r²SCAN+rVV10 run on HfO₂:Ca (3.12 cat%) in the monoclinic P21/c phase with compensating V_O on 1.56% of sites, in-plane lattice fixed to the polar phase's (111) plane at +1% biaxial strain, most stable orientation of this phase, one Hf₃₁CaO₆₃ special quasirandom structure finished: Born effective charge Z* of Ca (average) = 2.60 e, Born effective charge Z* of Hf (average) = 5.13 e, Born effective charge Z* of O (average) = -2.57 e